## orthorhombic SrPd₅Si₂ [Immm]
DFT-r2SCAN results
permittivity at 633 nm (ε1): -4.5
permittivity at 633 nm (ε2): 17

## monoclinic Pt₈Ga₂Sn [C2/m]
DFT-r2SCAN results
permittivity at 633 nm (ε1): -5.7
permittivity at 633 nm (ε2): 21

## TiNb3Ga4 [Pmn21]
DFT-r2SCAN results
permittivity at 633 nm (ε1): 2.4
permittivity at 633 nm (ε2): 25

## NiPt3Si4 [P21/m]
DFT-r2SCAN results
permittivity at 633 nm (ε1): 8.1
permittivity at 633 nm (ε2): 14

## orthorhombic Y₂Pd₅Cu [Pbam]
DFT-r2SCAN results
permittivity at 633 nm (ε1): 14
permittivity at 633 nm (ε2): 25

## monoclinic Ca₂LaNi₄In₂ [C2/m]
DFT-r2SCAN results
permittivity at 633 nm (ε1): -4.2
permittivity at 633 nm (ε2): 17

## La4Rh3Pd [Pmm2]
DFT-r2SCAN results
permittivity at 633 nm (ε1): 3.2
permittivity at 633 nm (ε2): 25

## monoclinic Ta₂Nb₃Mo₂ [C2/m]
DFT-r2SCAN results
permittivity at 633 nm (ε1): -2.6
permittivity at 633 nm (ε2): 23

## rhombohedral Sr₃Au₂In₇ [R-3m]
DFT-r2SCAN results
permittivity at 633 nm (ε1): -14
permittivity at 633 nm (ε2): 16

## tetragonal BaRh₂GaAs [I4mm]
DFT-r2SCAN results
permittivity at 633 nm (ε1): -0.88
permittivity at 633 nm (ε2): 16

## tetragonal CaRuBN [P4/nmm]
DFT-r2SCAN results
permittivity at 633 nm (ε1): -0.78
permittivity at 633 nm (ε2): 7.6

## TlAg2AsSe4 [I222]
r²SCAN+rVV10 results
permittivity at 633 nm (ε1): 11
permittivity at 633 nm (ε2): 4.7